DFT results

C18H20N8NiO2 [P-1] / r²SCAN+rVV10 / computed least direct gap 2.17 eV
CoNiGe [Pnma] / r2SCAN meta-GGA / largest spin moment within a sphere 1.10 μB / best other order less best altermagnet -31 meV per magnetic atom
Rb3Hg2MnCl9 [P-3m1] / r²SCAN+U+rVV10 shifted to the HSE06 gap / computed onset above band gap 1.40 eV / onset of direct absorption at 10 per μm 3.34 eV / direct absorption at 589 nm 0.37 per μm / efficiency of an ideal solar cell 0.5 μm thick by direct absorption 6.7 %
MnPtZn [P-62m] / r2SCAN meta-GGA / sizes of spin moments (with spin-orbit coupling, Mn) 4.02 μB
Na5Tb4Si4O16F [I-4] / r2SCAN meta-GGA / elastic constant (C16) -5.9 GPa
Cs3Rb2AuBi2 [R-3m] / r²SCAN+rVV10 / hole mass (in the ab plane) 1.4 m_e / hole mass (along c) 1.1 m_e
MgNbPd2 [P4/mmm] / r2SCAN meta-GGA / electrons per atom (filled shells, Nb 4d) 4.2 / band centre from the Fermi level (filled shells, Nb 4d) -2.23 eV / electrons per atom (filled shells, Pd 4d) 9.4 / band centre from the Fermi level (filled shells, Pd 4d) -3.60 eV
HgOsCl6 [C2/c] / r²SCAN+rVV10 / nearest neighbours (Os–Cl) 2.28 Å / nearest neighbours (Hg–Cl) 2.53 Å
InCrCl2F [P4/mmm] / r²SCAN+U / electron density of states mass 1.1 m_e / effective density of conduction states at 300 K 3.1e+19 per cm³ / distance to the next conduction band of its spin 0.48 eV / hole mass 0.68 m_e / hole density of states mass 1.8 m_e / effective density of valence states at 300 K 6.1e+19 per cm³
TiAu4Al [Cmmm] / r2SCAN meta-GGA / bulk modulus 164 GPa
SrCuGe2 [Cmcm] / r2SCAN meta-GGA / nearest neighbours (Cu–Ge) 2.44 Å / nearest neighbours (Sr–Ge) 3.27 Å
Cs2BaNpO5 [Immm] / r²SCAN+U / net magnetic moment 0.00 μB per atom
LaNi2Si2N [I4/mmm] / r2SCAN meta-GGA / electrons per atom (filled shells, Si 3p) 2.5 / band centre from the Fermi level (filled shells, Si 3p) -4.27 eV / electrons per atom (filled shells, N 2p) 4.3 / band centre from the Fermi level (filled shells, N 2p) -5.38 eV
Ba2MnTeO6 [Fm-3m] / r²SCAN+U / electrons per atom (filled shells, Te 5p) 1.2 / band centre from the valence band top (filled shells, Te 5p) -6.37 eV / electrons per atom (filled shells, O 2p) 5.2 / band centre from the valence band top (filled shells, O 2p) -3.14 eV
CuIn2GeO6 [P1] / r²SCAN shifted to the HSE06 gap / refractive index at 589 nm (at 65° from b) 2.02 / refractive index at 589 nm (at 14° from c) 2.10 / refractive index at 589 nm (at 27° from a) 2.13
NbMn3Pt12 [P4/mmm] / r2SCAN meta-GGA / largest spin moment within a sphere 4.14 μB
FePd2Ag [P4/mmm] / r2SCAN meta-GGA / nearest neighbours (Fe–Pd) 2.59 Å / nearest neighbours (Pd–Ag) 2.85 Å
FeTeSe [Pmn21] / r2SCAN meta-GGA / nearest neighbours (Fe–Se) 2.58 Å / nearest neighbours (Fe–Te) 2.65 Å
Nb13W3 [Amm2] / r2SCAN meta-GGA / states at the Fermi level per eV per atom of its element (Nb 4d) 1.06 / states at the Fermi level per eV per atom of its element (W 5d) 0.83
TaHSe2 [R3m] / r²SCAN + SOC / valence spin splitting 2 meV / conduction spin splitting 150 meV
PtSc6Se5 [C2/m] / r2SCAN meta-GGA / states at the Fermi level 0.25 per eV per atom
PdCu5Ga2 [Pbam] / r2SCAN meta-GGA / mean Bader basin volume (Pd) 16.2 Å³ / mean Bader basin volume (Cu) 11.9 Å³ / mean Bader basin volume (Ga) 12.6 Å³
BaMg4In8 [I4/mmm] / r2SCAN meta-GGA / electrons per atom (filled shells, Ba 5p) 6.0 / band centre from the Fermi level (filled shells, Ba 5p) -14.12 eV / electrons per atom (filled shells, In 5s) 1.4 / band centre from the Fermi level (filled shells, In 5s) -5.18 eV / electrons per atom (filled shells, In 5p) 2.4 / band centre from the Fermi level (filled shells, In 5p) -2.98 eV
SmAgSi [P-62m] / r2SCAN meta-GGA / nearest neighbours (Ag–Si) 2.73 Å / nearest neighbours (Sm–Si) 2.97 Å